compound  symmetry  system  functional  remark  formation enthalpy [eV]
ordered In₀.₅Ga₀.₅AlO₃  R3  V(O)⁰ (3-fold site), pure-element reservoirs, 40-atom supercell  PBEsol  -  5.25
MoVS₂Se₂  P3m1  S(Se)⁰ (next to 3 Mo), pure-element reservoirs, 24-atom supercell  LDA  doubtful: it includes the strain energy of another functional's geometry  -0.71
In₂AlAs₂Sb  P3m1  As(Sb)⁰, pure-element reservoirs, 24-atom supercell  PBEsol  -  -0.53
bixbyite yttria  -  V(Y)⁰ (site 1 of 2), 40-atom simulation cell, O-rich chemical potentials  r2SCAN+D3(BJ)  -  5.41
NaPt₂Se₃  P6₃mc  Na(Pt)⁰ (6-fold site), pure-element reservoirs, 24-atom supercell  PET-OMat-S (machine-learned potential)  -  1.37
ordered Ge₀.₇₅Si₀.₂₅  P6₃mc  V(Si)⁰, 32-atom simulation cell, Ge-rich chemical potentials  PET-OMat-S (machine-learned potential)  -  2.33
ordered Mg₀.₆Zn₀.₄S  I4/mmm  V(S)⁰ (next to 5 Mg and 1 Zn), pure-element reservoirs, 50-atom supercell  PBEsol  -  3.29
paraelectric antimony sulfide iodide  Pnma  V(Sb)⁰, pure-element reservoirs, 24-atom supercell  vdW-DF-cx  doubtful: it includes the strain energy of another functional's geometry  2.66
WNi  P4/mmm  neutral Ni vacancy, 32-atom cell, W-rich  PET-OMat-S (machine-learned potential)  -  2.44
ditungsten boride  I4/mcm  Hᵢ⁰, 24-atom simulation cell, B-rich chemical potentials  SevenNet-l3i5 (machine-learned potential)  -  0.51
B₂Te₅  I4/m  Cuᵢ⁰, 28-atom simulation cell, Te-rich chemical potentials  RPBE  doubtful: it includes the strain energy of another functional's geometry  0.85
magnesium fluoride  Imma  V(F)⁰ (2-fold site), 24-atom simulation cell, F-rich chemical potentials  PBE  -  6.51